First-principles data

crystal & symmetry & system & method & remark & result \\
\hline
monoclinic hafnium dioxide & P2_1/c & magnesium–titanium defect pair (Mg_Hf–Ti_Hf), net spin 0 μB at charge -2 and 1 μB at charge -3 & r2SCAN meta-GGA & the pair isn't bound at some charges & mass-weighted displacement ΔQ between the charge states (-2/-3) 1.50 amu^½ Å; largest displacement of an atom between the charge states (-2/-3) 0.11 Å \\
Rh diffusion in bulk hcp Ru & - & - & RPBE & the same calculation in r2SCAN missed its lab check & activation energy including any defect formation 4.80 eV \\
amorphous In-Zn oxide (In:Zn = 1:1) & - & H atom (of a hydroxyl; nearest O at 0.987 and 1.81 Å; its O has In at 2.19 Å (which has 5 O), In at 2.27 Å (6 O), In at 2.29 Å (6 O)) at interstitial H (charge +1; as a hydroxyl; nearest metals In at 2.6 Å, In at 2.7 Å, In at 2.8 Å, Zn at 3.0 Å and In at 3.1 Å) & r2SCAN meta-GGA & such values missed their lab check, which had only other elements; a learned potential made the glass & quadrupole coupling C_Q of ²H 0.232 MHz; field-gradient asymmetry η 0.02 \\
hydrogen abstraction from CH3CH2OH* by acac*, yielding CH3CH2O* and Hacac*, on Cu(111) & - & Hacac: acetylacetone (enol), acac: acetylacetonate & r2SCAN+rVV10//rev-vdW-DF2 & not checked against measurements & reaction energy (each species adsorbed separately) -0.07 eV \\
outward diffusion of O at the TiN(100) surface & - & the most weakly bound atom of an adsorbed layer of 5.6 O atoms/nm² (4 per cell), with the others left on the surface, from its most stable site up to 2.15 Å deep to that on the surface & BEEF-vdW on rescaled rev-vdW-DF2 geometries & not checked against measurements; a host atom moved far off its site; a lower route may have been missed & overall barrier (without zero-point energy) 0.24 eV \\
amorphous GaZnO_x (Ga/Zn = 1/2) & - & Zn atom (bonded to 4 O; 3.30 Å from the defect) at an O vacancy holding one H (charge -1; as H on metal; the missing O was bonded to 4 Zn; nearest metals Zn at 1.7 Å, Zn at 2.0 Å, Zn at 2.3 Å, Zn at 2.7 Å and Zn at 3.3 Å) & r2SCAN meta-GGA & not checked against measurements; a learned potential made the glass; it may ionize in a larger cell; metals trap two of the electrons, and in HSE06 such forms are almost never as stable as charge +1; includes a lasting rearrangement of the glass; without the cell's charged background, about 0.2 eV higher per unit of positive charge; with the core hole its sign may differ & initial-state Zn 1s binding-energy shift (relative to its element's mean in the defect-free film) -0.36 eV; initial-state Zn 1s binding-energy shift (relative to the same atom without the defect) -0.20 eV \\
α-quartz SiO2(0001) with 9.7 geminal silanols per nm², after 6.3 exchanges per nm² of OH for Cl & - & one impact of a neutral 25 eV Ar atom, incident along the normal, on a line that passes 1.52 Å from Cl 0.7 Å above the top and 1.33 Å from O 2.2 Å below the top, slab at 0 K, at the moment of the greatest force on the projectile & r2SCAN meta-GGA & not checked against measurements; one trajectory, not a mean & potential energy (relative to the slab at rest and the projectile far away) 10.15 eV \\
(100) surface of Si0.5Ge0.5 in the 2×1 reconstruction with one H at each end of every dimer & - & etch step (*Ge)2(*SiH)Ge• + CH3F(g) → (*Ge)2(*SiH)GeF + CH3(g) (the dangling bond taking F from CH3F), 1.22 nm² cell & HSE06-D3(BJ)//r2SCAN+rVV10 & this method missed its lab check on barriers; one random arrangement of the alloy; semilocal DFT tends to lower or remove radicals' barriers & activation barrier (from the adsorbed state) 1.27 eV; transition-state energy (relative to the separated reactants) 1.06 eV; reverse barrier (from the adsorbed products) 1.10 eV; overall barrier (largest rise from any state to a later one, desorption included) 1.27 eV \\
a-InGaZnO4 (low density, 5.53 g/cc) & - & Ga atom (bonded to 4 O; 3.35 Å from the defect) at two interstitial H from a split H2 (charge 0; as one H on metal and a hydroxyl; the metals nearest to either H are Zn at 1.6 Å, Ga at 2.4 Å, Zn at 2.5 Å, Ga at 2.6 Å and Zn at 2.7 Å) & LAK on r2SCAN geometries & such values missed their lab check; a learned potential made the glass & quadrupole coupling C_Q of ⁷¹Ga -19.3 MHz \\
4H-SiC & P63mc & Pt on Si's site, 4H polytype, charge 0, spin 1, on the hexagonal site of Si, about Cs symmetry, nucleus: Pt with 4 C at 2.03 to 2.09 Å, part of the defect and with the most spin & PBEsol on HSE06 geometries & the ground state is unsure & net spin on the atom (in its Voronoi cell) 0.584 electrons \\
amorphous InZnO_x (In/Zn = 1/5) & - & Zn atom (bonded to 4 O; 3.90 Å from the defect) at an O vacancy holding one H (charge +1; as H on metal; the missing O was bonded to 2 In and 1 Zn; nearest metals Zn at 2.0 Å, In at 2.1 Å, In at 2.5 Å, Zn at 2.8 Å and Zn at 3.2 Å) & r2SCAN meta-GGA & not checked against measurements; a learned potential made the glass; without the cell's charged background, about 0.2 eV higher per unit of positive charge; with the core hole its sign may differ & initial-state Zn 1s binding-energy shift (relative to its element's mean in the defect-free film) -0.14 eV; initial-state Zn 1s binding-energy shift (relative to the same atom without the defect) 0.05 eV \\
zero-bias MIM junction of FE Hf0.5Zr0.5O2(001) (Pca2_1) with Mo(110) on both sides & - & 8 cation planes thick, ordered alloy, bcc Mo strained to fit the film, abrupt single-domain model, polarization counted from cubic fluorite, with Ta in place of all the outermost cations and 1/2 O added for each outermost cation at its top interface, at the bottom electrode & LDA on r2SCAN+rVV10 geometries & the same calculation in r2SCAN+rVV10 missed its lab check; includes any change in the interface's bonding & change in the electron barrier on polarization switching (pointing away from the electrode minus toward it) 0.10 eV \\